DFT results

Task: estimate the r²SCAN result for Li2GeO3 in Cmc21 (at 300 K).
Answer: phonon frequency at which cumulative κ$_{lat}$ reaches 50% of the total 74 1/cm and phonon frequency at which cumulative κ$_{lat}$ reaches 90% of the total 256 1/cm

Q: What does r2SCAN+rVV10 give for BaSb in P-6m2 (at 300 K)?
A: The phonon frequency at which cumulative κ$_{lat}$ reaches 50% of the total is 40 1/cm and the phonon frequency at which cumulative κ$_{lat}$ reaches 90% of the total is 84 1/cm.

Q: What does r²SCAN give for hexagonal molybdenum phosphide MoP in P-6m2 (at 600 kelvin)?
A: The phonon frequency at which cumulative κ$_{lat}$ reaches 50% of the total is 121 1/cm and the phonon frequency at which cumulative κ$_{lat}$ reaches 90% of the total is 228 1/cm.

Q: What does r²SCAN give for double perovskite Eu$_{2}$HoTaO$_{6}$ (at 300 kelvin)?
A: The phonon frequency at which cumulative κ$_{lat}$ reaches 50% of the total is 50 1/cm and the phonon frequency at which cumulative κ$_{lat}$ reaches 90% of the total is 144 1/cm.

Q: What does r²SCAN give for rhombohedral GdAl$_{3}$(BO$_{3}$)$_{4}$ in R32 (at 300 kelvin)?
A: The phonon frequency at which cumulative κ$_{lat}$ reaches 50% of the total is 114 1/cm and the phonon frequency at which cumulative κ$_{lat}$ reaches 90% of the total is 280 1/cm.

Task: estimate the r2SCAN+rVV10 result for monoclinic SrSb$_{2}$O$_{4}$ in C2/m (at 600 kelvin).
Answer: phonon frequency at which cumulative κ$_{lat}$ reaches 50% of the total 49 1/cm and phonon frequency at which cumulative κ$_{lat}$ reaches 90% of the total 403 1/cm

Task: estimate the r²SCAN result for monoclinic rubidium neodymium tungsten oxide RbNdW$_{2}$O$_{8}$ in C2/c (at 300 kelvin).
Answer: phonon frequency at which cumulative κ$_{lat}$ reaches 50% of the total 50 1/cm and phonon frequency at which cumulative κ$_{lat}$ reaches 90% of the total 283 1/cm

Task: estimate the r²SCAN result for tetragonal lithium platinum fluoride Li$_{2}$PtF$_{6}$ in P4$_{2}$/mnm (at 300 kelvin).
Answer: phonon frequency at which cumulative κ$_{lat}$ reaches 50% of the total 56 1/cm and phonon frequency at which cumulative κ$_{lat}$ reaches 90% of the total 195 1/cm

Task: estimate the r²SCAN result for spinel Hf$_{3}$N$_{4}$ (at 300 kelvin).
Answer: phonon frequency at which cumulative κ$_{lat}$ reaches 50% of the total 54 1/cm and phonon frequency at which cumulative κ$_{lat}$ reaches 90% of the total 166 1/cm

Q: What does r2SCAN+rVV10 give for orthorhombic BaGa$_{2}$Te$_{2}$S$_{2}$ in Cccm (at 600 kelvin)?
A: The phonon frequency at which cumulative κ$_{lat}$ reaches 50% of the total is 37 1/cm and the phonon frequency at which cumulative κ$_{lat}$ reaches 90% of the total is 130 1/cm.

Q: What does r²SCAN give for tetragonal Y$_{2}$AgZnAs$_{2}$O$_{2}$ in P-4m2 (at 300 kelvin)?
A: The phonon frequency at which cumulative κ$_{lat}$ reaches 50% of the total is 116 1/cm and the phonon frequency at which cumulative κ$_{lat}$ reaches 90% of the total is 451 1/cm.

Q: What does r²SCAN give for orthorhombic YBO$_{2}$Te in Cmc2$_{1}$ (at 300 kelvin)?
A: The phonon frequency at which cumulative κ$_{lat}$ reaches 50% of the total is 54 1/cm and the phonon frequency at which cumulative κ$_{lat}$ reaches 90% of the total is 612 1/cm.

Q: What does r²SCAN give for orthorhombic Ba$_{2}$Gd(CO$_{3}$)$_{2}$F$_{3}$ in Pbcn (at 300 kelvin)?
A: The phonon frequency at which cumulative κ$_{lat}$ reaches 50% of the total is 39 1/cm and the phonon frequency at which cumulative κ$_{lat}$ reaches 90% of the total is 92 1/cm.

Task: estimate the r2SCAN+rVV10 result for P-Cu$_{2}$WS$_{4}$ (at 300 kelvin).
Answer: phonon frequency at which cumulative κ$_{lat}$ reaches 50% of the total 44 1/cm and phonon frequency at which cumulative κ$_{lat}$ reaches 90% of the total 108 1/cm

Q: What does r²SCAN give for tetragonal potassium barium tantalum oxide K$_{2}$BaTa$_{2}$O$_{7}$ in I4/mmm (at 300 kelvin)?
A: The phonon frequency at which cumulative κ$_{lat}$ reaches 50% of the total is 83 1/cm and the phonon frequency at which cumulative κ$_{lat}$ reaches 90% of the total is 297 1/cm.

Task: estimate the r2SCAN+rVV10 result for monoclinic CrPSe$_{4}$ in C2/m (at 600 kelvin).
Answer: phonon frequency at which cumulative κ$_{lat}$ reaches 50% of the total 36 1/cm and phonon frequency at which cumulative κ$_{lat}$ reaches 90% of the total 93 1/cm